According to DFT (r2SCAN), intermetallic Sr₃LaAg₄ [P4/mmm] has a distance between the nearest lanthanum and silver atoms of 3.25 Å and a distance between the nearest strontium and silver atoms of 3.36 Å. According to DFT (r2SCAN), intermetallic V₃MnIr₄ [Cmmm] has a distance between the nearest vanadium and iridium atoms of 2.57 Å and a distance between the nearest manganese and iridium atoms of 2.65 Å. According to DFT (r2SCAN), BaCaNi3Ge2 [Pmma] has a distance between the nearest nickel and germanium atoms of 2.30 Å, a distance between the nearest calcium and nickel atoms of 2.75 Å and a distance between the nearest barium and germanium atoms of 3.29 Å. According to DFT (r2SCAN), intermetallic Sr₃Ag₉Al₂ [Immm] has a distance between the nearest silver and aluminum atoms of 2.69 Å, a minimum Ag–Ag interatomic distance of 2.74 Å and a distance between the nearest strontium and silver atoms of 3.27 Å. At the DFT (r2SCAN) level, intermetallic Ti₆PdAl [C2/m] shows a distance between the nearest titanium and palladium atoms of 2.68 Å, a minimum Ti–Ti interatomic distance of 2.68 Å and a distance between the nearest palladium and aluminum atoms of 2.73 Å. According to DFT (r2SCAN), Sr3AgIn3 [C2/m] has a distance between the nearest silver and indium atoms of 2.87 Å, a minimum In–In interatomic distance of 3.09 Å, a distance between the nearest strontium and silver atoms of 3.32 Å and a distance between the nearest strontium and indium atoms of 3.47 Å. At the DFT (r2SCAN) level, intermetallic Ca₃Ag₈Zn [R3m] shows a minimum Ag–Ag interatomic distance of 2.79 Å, a distance between the nearest silver and zinc atoms of 2.97 Å and a distance between the nearest calcium and silver atoms of 3.13 Å. At the r2SCAN+rVV10 level, C₆H₆Cl₂N₂OPd [P2₁/c] shows a distance between the nearest oxygen and hydrogen atoms of 0.99 Å, a distance between the nearest carbon and hydrogen atoms of 1.08 Å, a distance between the nearest carbon and nitrogen atoms of 1.29 Å, a distance between the nearest palladium and nitrogen atoms of 1.98 Å, a distance between the nearest hydrogen and chlorine atoms of 2.22 Å and a distance between the nearest palladium and chlorine atoms of 2.30 Å. According to DFT (r2SCAN), potassium magnesium uranium oxide (K₄MgU₃O₁₂) [Im3̄m] has a distance between the nearest uranium and oxygen atoms of 1.98 Å, a distance between the nearest magnesium and oxygen atoms of 2.25 Å and a distance between the nearest potassium and oxygen atoms of 2.99 Å. According to DFT (r2SCAN), francium magnesium gallium fluoride (FrMgGaF₆) [Imma] has a distance between the nearest gallium and fluorine atoms of 1.87 Å, a distance between the nearest magnesium and fluorine atoms of 1.95 Å and a distance between the nearest francium and fluorine atoms of 3.09 Å. At the r2SCAN+rVV10 level, thallium indium gallium bromide (TlInGaBr₃) [P2₁/m] shows a distance between the nearest gallium and bromine atoms of 2.62 Å, a distance between the nearest indium and bromine atoms of 3.02 Å and a distance between the nearest thallium and bromine atoms of 3.23 Å. At the DFT (r2SCAN) level, ordered In₀.₇₅Ga₀.₂₅Sn [P4/mmm] shows a distance between the nearest gallium and tin atoms of 3.06 Å and a distance between the nearest indium and tin atoms of 3.29 Å.